Simulation summary

| compound | symmetry | system | method | result |
|---|---|---|---|---|
| Si host + 2 C + 1 H − 2 Si (q = +1, config. 58869f) | - | - | PBEsol | energy change from the start -1.99 eV |
| BaNiN | Pbcm | (100) surface | r2SCAN meta-GGA | work function 2.5 eV |